Computed values

chalcopyrite BeSnAs2 in I-42d by Boltzmann equation in r²SCAN+rVV10 → relative coherence contribution to the lattice thermal conductivity at 300 K (BTE, r2SCAN) 0.43 %, highest-to-lowest directional ratio of lattice thermal conductivity κl at 300 K obtained by solving the BTE with r2SCAN force constants 1.16, κ_lat along the lowest-conductivity axis (T = 300 K, BTE, r²SCAN) 22.78 W/mK, average frequency-normalised phonon linewidth at 300 K (Boltzmann transport, r2SCAN) 0.28 %, isotropically averaged lattice contribution to the thermal conductivity at 300 K (vdW-corrected r2SCAN) 25.15 W/mK
tetragonal Al1 O6 Ta2 in P4_2/mnm, No. 136 by r²SCAN0 → calculated bandgap 2.52 eV
Mg2CdTe3 in Cc by Boltzmann equation in r²SCAN+rVV10 → highest-to-lowest directional ratio of lattice thermal conductivity κl at 300 K obtained by solving the BTE with r2SCAN force constants 1.21, κ_lat along the lowest-conductivity axis (T = 300 K, BTE, r²SCAN) 4.12 W/mK, average frequency-normalised phonon linewidth at 300 K (Boltzmann transport, r2SCAN) 1.20 %, isotropically averaged lattice contribution to the thermal conductivity at 300 K (vdW-corrected r2SCAN) 4.47 W/mK
monoclinic Ga2 La4 O9 in P2_1/c, No. 14 by HSE06 → total magnetic moment per atom 0.00 μB/atom
rhombohedral Cu2 La3 in R-3, No. 148 by r²SCAN (remark: the magnetic order is undecided) → total magnetic moment per atom 0.13 μB/atom
rhombohedral Ag1 La1 O2 in R-3m, No. 166 by HSE06 → lattice thermal conductivity along the most conductive direction at 300 K from the Boltzmann transport equation with HSE06 18.24 W/mK
monoclinic Br2 Cl1 Nd1 in Pm, No. 6 by r²SCAN+rVV10 → D_calc 5.01 g cm⁻³, formation energy ΔEcp relative to the most competing phases 5 meV atom⁻¹
rhombohedral GdCr3(BO3)4 by r²SCAN+U → modulus of rigidity (G) 74 GPa, modulus of elasticity 196 GPa